Simulation summary

Compound & Space group & System & Functional & Remark & Result \\
\hline
Nb & Im-3m & Cl trapped at a vacancy, Cl next to 5 Nb & r2SCAN+rVV10 on rescaled r2SCAN geometries & not checked against measurements & E$_b$ of interstitial Cl to the vacancy (no ZPE, E$_b$ > 0 for attraction) 2.70 eV; trapping energy of interstitial chlorine at the vacancy (positive if trapping is favourable, including r2SCAN zero-point energy) 2.73 eV \\
TiAl intermetallic & P4/mmm, no. 123 & bound Cl–vacancy pair, with the vacancy on the Al site,, Cl next to 4 Ti and 4 Al & r2SCAN & not checked against measurements; run without spin, though r2SCAN would give the crystal moments & E$_b$ of interstitial Cl to the vacancy (no ZPE, E$_b$ > 0 for attraction) 3.45 eV; vacancy trapping energy of interstitial chlorine with zero-point correction (positive when trapping is favorable) 3.48 eV \\
hafnium carbide HfC & Fm$\bar{3}$m, no. 225 & bound Cl–vacancy pair, with the vacancy on the C site,, Cl next to 6 Hf & PBEsol on rescaled r2SCAN geometries & not checked against measurements & E$_b$ of interstitial Cl to the vacancy (no ZPE, E$_b$ > 0 for attraction) 5.15 eV; trapping energy of interstitial chlorine at the vacancy (positive if trapping is favourable, including r2SCAN zero-point energy) 5.14 eV \\